intermetallic CoAl2 (space group Fddd, No. 70) by MACE-MPA-0 (machine-learned potential) => shear modulus (Hill average) 59.02 GPa, Young's modulus (Hill average) 152.9 GPa, Poisson's ratio (Hill average) 0.296, longitudinal speed of sound in a polycrystal 6.684 km/s, transverse speed of sound in a polycrystal 3.599 km/s, elastic Debye temperature 499.7 K
InGa3Al3As7 (indium gallium aluminum arsenide) (space group R3m, No. 160) by DFT (LDA) => formation energy -0.4 eV per atom